Computed values

MACE-MPA-0 (machine-learned potential) predicts that In4GaB2As7 in Imm2 has a G$_H$ of 24.10 GPa, an isotropic Young's modulus in the Voigt–Reuss–Hill (VRH) scheme of 63.64 GPa, a VRH Poisson's ratio of 0.321, a hardness (Vickers, empirical estimate) of 3.639 GPa, an isotropic aggregate V$_P$ of 4.137 km s⁻¹ and a transverse sound velocity v$_t$ of the polycrystalline aggregate of 2.127 km s⁻¹.